Computed values

Compound	Case	Functional	Remark	Result
loss of the acac ligand from Al(acac)I2* yielding AlI2* + acac* on the Al/Co termination of CoAl(110)	acac: acetylacetonate	rev-vdW-DF2	this method missed its lab check; an adsorbate has partly split; the program warned about an electronic state; the barrier may be far too high, as the path may not begin at the reactant's lowest pose	activation barrier from the adsorbed reactant 1.57 eV
fcc Cu	zinc-vacancy complex, minimum-energy geometry along the jump path	r2SCAN	a rival form or path lies close; the same calculation in PBEsol missed its lab check	lowest principal value of the elastic dipole (positive if it expands the crystal) -2.5 eV; middle principal value of the elastic dipole (positive if it expands the crystal) -2.1 eV; highest principal value of the elastic dipole (positive if it expands the crystal) -1.8 eV
amorphous phase of InGaZnO4 (3 K/ps quench)	Ga atom (bonded to 4 O; 2.46 Å from the defect) at interstitial H (charge +1; as a hydroxyl; nearest metals Ga at 2.5 Å, Ga at 2.6 Å, In at 2.6 Å, In at 2.7 Å and In at 2.7 Å)	r2SCAN	not checked against measurements; a learned potential made the glass; without the cell's charged background, about 0.2 eV higher per unit of positive charge; with the core hole its sign may differ	initial-state Ga 1s binding-energy shift (relative to its element's mean in the defect-free film) -0.08 eV; initial-state Ga 1s binding-energy shift (relative to the same atom without the defect) 0.00 eV
lanthanum–gadolinium co-doped tetragonal Hf0.5Zr0.5O2 (P42/nmc), on 3.12% and 3.12% of cation sites respectively, with 1.56% of O sites vacant as compensation	fully relaxed, single Hf15Zr15LaGdO63 SQS	r2SCAN+rVV10	the tetragonal cell is distorted, and is tetragonal only on average	effective coordination number of Gd 7.8; mean bond length of Gd 2.342 Å; effective coordination number of O 3.3; mean bond length of O 2.149 Å